Computed values

AlRhRuNb (P4mm) / PET-OMat-S (machine-learned potential) / C44: 89.92 GPa / Hill-averaged Poisson ratio: 0.343 / polycrystalline longitudinal sound velocity: 5.781 km/s / polycrystalline shear wave velocity: 2.829 km/s / θD from elastic constants: 384.6 K
CrAs2 (Cmc21), (010) surface plane, 5.7 Å thick film / rSCAN (remark: doubtful: the cells may be in different spin or electronic states, so their differences needn't come from the stated change) / work function φ: 5.1 eV
Pd4GeSi3 (Pm), Zn_Si center (site 3 of 3), 1 in every 12 substituted / HSE06 hybrid DFT (remark: doubtful: it includes the strain energy of another functional's geometry) / substitution energy E_sub: -0.4 eV
Au2BaSiSe4 (I222), (001) surface plane, 8.2 Å thick film / r²SCAN+rVV10 / electron affinity: 3.6 eV
MnPSe4 (C2/m) / HSE06 hybrid DFT / computed band-gap energy: 0.0 eV
SnGe5Se3Te3 (Cm) / GGA-PBEsol / volume per atom: 25 Å³ per atom
BiAsS3 (Pnma), (010) surface, 7.5 Å film / r2SCAN meta-GGA (remark: doubtful: it includes the strain energy of another functional's geometry) / surface energy γ: 0.2 J m⁻²
YbAuSb, (10-10) film, about 8 Å thick, with Cu for the outermost Au / GGA-PBEsol (remark: 4f levels left out) / computed direct band gap: 0.196 eV
Y4SiSeS2 (P2/m), neutral Va_Se center, supercell size: 32 atoms, reference: pure elements / r²SCAN+SOC (remark: doubtful: it includes the strain energy of another functional's geometry) / ΔEf: 4.5 eV
TiTa3C4 (I4/mmm), Zr_Ti center, 1 in every 4 substituted / mBEEF / DOS within ~0.4 eV of EF: 0.301 states/eV per atom
IrTaO4 (C2/m) / MACE-MPA-0 (machine-learned potential) (remark: without LO-TO splitting) / ω_max(Γ): 864 cm^-1
AgYS2 (P3m1), Cd_Ag center, 1 in every 9 substituted / MACE-MPA-0+D3(BJ) (machine-learned potential) / substitution energy E_sub: 0.0 eV